Simulation summary

rev-vdW-DF2 predicts that the elementary step Si₃H₈* → SiH₃SiHSiH₃* + H* on CoSi₂(111) (Si termination) with CO pre-adsorbed at 3.6 per nm² (simulation cell of 1.12 nm² in the surface plane) has a Si-H distance in the transition state (breaking bond) of 1.73 Å, a magnitude of the transition state's imaginary frequency (rigid slab) of 474 cm-1, a net Bader charge on the adsorbate in the transition state of -0.17 e and a zero-point correction to the forward barrier of -0.07 eV.